Calculated properties

r2SCAN run on extra Ba atom in OSG (SiCOH) with a methyl group on every Si, charge 0, mean over cells' lowest sites (remark: this method missed its lab check; the glass is a bond-switching model) finished: distance between Ba and the closest atom = 2.36 Å